First-principles data

Crystal, Symmetry, Case, Functional, Remark, Result, measured
In0.375Ga0.625As0.625P0.375/In0.4375Al0.3125Ga0.25P on GaAs(001), -, -, HSE06 + SOC, -, CBO (second layer relative to the first layer) 0.310 eV; VBO (first layer relative to the second layer) 0.584 eV; calculated band gap Eg of the first layer 1.25 eV; calculated band gap Eg of the second layer 2.15 eV, -
rock-salt InTe(100) on top of tetragonal SnF4(001), -, -, r2SCAN+rVV10, this method failed a lab check: work of separation, ideal work of separation (W_sep) 0.357 J/m2, -
a-Ti2Y2O7/4H-SiC, -, -, DFT (r2SCAN), a learned potential made the glass, dielectric layer mass density 4.33 g/cc; insulator's high-frequency relative permittivity ε∞ 4.19, -
orthorhombic NbB(010) deposited on rock-salt MgO(100), -, -, r2SCAN+rVV10 with HSE06 band edges, this method failed a lab check: a barrier's change between two metals on one substrate, electron Schottky barrier 2.11 eV; hole Schottky barrier 4.59 eV, -
"cubic KMgF3(100) on top of tetragonal SrS2(112), fit 3", -, -, r2SCAN+rVV10, -, ideal work of separation (W_sep) 0.785 J/m2; shortest film–substrate distance 2.46 angstrom; interfacial dipole shift -0.677 eV, -
fluorite CaF2(110) on orthorhombic InPO4(001), -, -, r2SCAN+rVV10 with HSE06 band edges, -, VBO (film relative to the substrate) -3.33 eV; CBO (film relative to the substrate) 1.64 eV, -
cubic LiCl(100) on top of cubic BeS(110), -, -, r2SCAN+rVV10, -, ideal work of separation (W_sep) 0.193 J/m2; shortest film–substrate distance 2.20 angstrom; interfacial dipole shift -0.709 eV, -
P42/mnm MgH2(101) on Pnma Ca2GeO4(100), -, -, r2SCAN+rVV10, -, ideal work of separation (W_sep) 0.642 J/m2; shortest film–substrate distance 2.04 angstrom; interfacial dipole shift 2.26 eV, -
CoHf6Sb2, #189, "(11-20) facet, non-spin-polarized", DFT (r2SCAN), -, surface energy σ 1.70 J/m2, -
monolayer SnSe on VSe2, -, -, r2SCAN+rVV10, -, rigid work of separation 0.370 J/m2; interlayer spacing at the contact 3.23 angstrom; work function Φ of the contact 5.22 eV; change in vacuum level upon adsorption of the 2D material -0.491 eV, -
cubic VN(100) on top of β-Mo2N(001), -, -, r2SCAN+rVV10, -, ideal work of separation (W_sep) 4.27 J/m2; shortest film–substrate distance 2.02 angstrom; Φ(film) − Φ(substrate) -0.120 eV, -
α-WB, #141, -, DFT (r2SCAN), -, shear modulus of elasticity 221 GPa; Young's modulus (Y) 551 GPa, "WB (β, orthorhombic Bf CrB-type, Cmcm): Young's modulus = 608 GPa"
In3Sn4O12, R3, -, DFT (r2SCAN), -, epitaxial strain on SrTiO3(111) (best simple symmetry-preserving lattice match) 0.2 %, -
Hf3Si, #86, -, DFT (r2SCAN), -, shear modulus of elasticity 74 GPa; Young's modulus (Y) 187 GPa, -
"cubic NaF(100) on cubic BaTe(100), fit 2", -, -, r2SCAN+rVV10 with HSE06 band edges, -, VBO (film relative to the substrate) -4.92 eV; CBO (film relative to the substrate) 1.87 eV, -
V5B6, #65, (101) facet, DFT (r2SCAN), -, surface energy σ 3.38 J/m2, -
"hexagonal BeO(10-10) on top of rock-salt LiI(110), fit 4", -, -, r2SCAN+rVV10, -, ideal work of separation (W_sep) 0.707 J/m2; shortest film–substrate distance 1.92 angstrom; interfacial dipole shift -0.708 eV, -
PtSe2/WSi2N4 bilayer, -, -, r2SCAN+rVV10 with HSE06 band edges, -, CBO (top layer relative to the bottom layer) -1.12 eV, -
ZrSSe/MoxW1−xTe2 (x = 0.5) bilayer, -, -, r2SCAN+rVV10, "unreliable, as it has next to no gap", interlayer binding energy 15.8 meV/Å²; d_int 3.66 angstrom; dipole-induced potential step at the interface 0.231 eV, -
a-Al0.5Zn0.5O0.76N0.33/GaN, -, -, r2SCAN with hybrid band edges, a learned potential made the glass; this method failed a lab check: barrier for electrons, electron injection barrier 0.739 eV, -
rock-salt NaI(100) on top of tetragonal AgYTe2(001), -, -, r2SCAN+rVV10, -, ideal work of separation (W_sep) 0.251 J/m2; shortest film–substrate distance 3.16 angstrom; interfacial dipole shift -0.999 eV, -
monoclinic SrBi2O4(100) on top of rhombohedral NaScO2(10-14), -, -, r2SCAN+rVV10, -, ideal work of separation (W_sep) 0.364 J/m2; shortest film–substrate distance 2.40 angstrom; interfacial dipole shift -0.211 eV, -
ordered InBr0.5Cl0.5, #26, -, r2SCAN+rVV10, -, net magnetization 0.00 μB per atom, -
tetragonal SnO2(101) on top of orthorhombic BaGeO3(001), -, -, r2SCAN+rVV10, -, ideal work of separation (W_sep) 1.37 J/m2; shortest film–substrate distance 2.13 angstrom; interfacial dipole shift 2.83 eV, -